Simulation summary

Q: What does r2SCAN meta-GGA give for Ti7Sn4 (space group R-3m) (remark: metallic, and in good metals electrons carry most of the heat)?
A: The K/μ is 2.24, the longitudinal sound velocity is 5.10 km/s, the shear wave velocity is 2.70 km/s, the vm is 3.02 km/s, the T_Debye is 335 K and the lower limit of lattice thermal conductivity is 0.81 W/m·K.

Q: What does r²SCAN+rVV10 give for GePtS4 (space group C2/m, monoclinic)?
A: The K/μ is 1.47, the longitudinal sound velocity is 4.01 km/s, the shear wave velocity is 2.40 km/s, the vm is 2.65 km/s, the T_Debye is 293 K and the lower limit of lattice thermal conductivity is 0.68 W/m·K.